* C5H8F4N2O [C2/c, no. 15], under biaxial strain of +0.75% in the (001) plane: r2SCAN+rVV10 (remark: doubtful) average electron effective mass 2.72 mₑ
* beta-cristobalite SiO2 [I-42d, no. 122], [100]–[001] shear strain: +4.5%: SG4 average electron effective mass 0.56 mₑ; vs measured: SiO2 (amorphous): electron mass = 0.5 m_e (film, tunnelling effective mass, thermally grown thin oxide, Fowler-Nordheim tunnelling)